First-principles data

We ran BEEF-vdW on the (010) surface of Al2AsSb in R-3m (9.5 Å film) (remark: doubtful) and found that its density of states within about 0.2 eV of the Fermi level is 0.387 states/eV per atom.
We ran MACE-MPA-0 (machine-learned potential) on a RuCoNi(110) slab in I4mm, No. 107 (10.8 Å slab) and found that its surface energy is 2.42 J/m2.
We ran rVV10 on a Se(S)⁰ center (site 2 of 5) in TiMo₃S₅Se₃ in Cm, No. 8 (24-atom supercell, elemental reference states) and found that its defect formation energy is 0.53 eV.
When SrPb₂Te₃ in C2/m, No. 12 is calculated with GGA-PBEsol, the calculated widest gap near the Fermi level is 1.165 eV and the calculated gap between filled and empty levels is 1.165 eV.
We ran N12-SX on LiLa₂O₃H in Immm, No. 71 and found that its calculated smallest direct gap is 4.117 eV.
When BaPd₂Al₃ in Cmcm, No. 63 is calculated with optB88-vdW, the density of states within about 0.4 eV of the Fermi level is 0.456 states/eV per atom.
We ran r²SCAN+rVV10 on ordered Al₀.₅Ga₀.₅Te in Cm, No. 8 and found that its volume is 30.9 Å³/atom.
When a Fe₃N₂(001) slab in Pnma, No. 62 (16.5 Å slab) is calculated with HSE, the density of states within about 0.2 eV of the Fermi level is 0.111 states/eV per atom, the spin polarisation near the Fermi level is -55.42 % and the largest spin moment on one atom is 3.610 μB.
We ran BEEF-vdW on a Ba₄In₂O(001) slab in I4₁/amd, No. 141 (22.8 Å slab) and found that its work function is 2.78 eV.
We ran MACE-MPA-0 (machine-learned potential) on La₃YNi₁₄ in R3m, No. 160 and found that its volume is 14.9 Å³/atom.
When a Ti₂Cu₃Si(101̄0) slab in P6₃/mmc, No. 194 (12.6 Å slab) is calculated with r²SCAN, the net moment is 0.46 μB/atom.
We ran HSE on Ti₃VC₂N₂ in Cm, No. 8 and found that its density of states within about 0.2 eV of the Fermi level is 0.325 states/eV per atom.
We ran r²SCAN on a V(N)⁰ center in Zr₃PtN in Cmcm, No. 63 (30-atom supercell, elemental reference states) and found that its defect formation energy is 4.34 eV.
We ran r²SCAN on a Sc₄C₂F(112̄0) slab in R3̄m, No. 166 (8.2 Å slab) and found that its surface energy is 1.77 J/m2.
We ran DFT-LDA on a sheet of PbMnBr4 in P2/m (1 layer) and found that its net moment is 0.83 μB/atom.
We ran GGA-PBEsol on an ordered Mg₀.₂₅Zn₀.₇₅S₀.₇₅Se₀.₂₅(112̄0) slab in P3m1, No. 156 (9.7 Å slab) and found that its surface energy is 0.48 J/m2.